{"formula": "a-InGaZnO4 at a low density of 5.24 g/cm³", "case": "O atom (bonded to 1 In, 1 Ga and 1 Zn at 1.82 to 2.16 Å), undefected host, quenched structure no. 7", "xc": "r2SCAN", "remark": "such values missed their lab check; a learned potential made the glass", "quadrupole coupling C_Q of ¹⁷O [MHz]": 3.87, "field-gradient asymmetry η": 0.54}